| Compound | Case | Theory | Remark | Result |
|---|---|---|---|---|
| antiparallel bilayer of MoS2 in AbA BaB stacking | sites lettered from the bottom, anions in capitals | rev-vdW-DF2 in Quantum ESPRESSO on VASP's geometries | not checked against measurements | electrostatic potential step (vacuum above minus below) 0.4 mV |
| stack of α-In2Se3 (fourfold side down), α-In2Se3 (fourfold side down) and α-In2Se3 (fourfold side up) (bottom to top) in AbBcA CaAbC BaCcB stacking | sites lettered from the bottom, anions in capitals | DFT (LDA) | not checked against measurements; rough, as the gap is nearly or fully closed | electrostatic potential step (vacuum above minus below) -772.5 mV; out-of-plane 2D polarization (positive upward) -6.840 pC/m |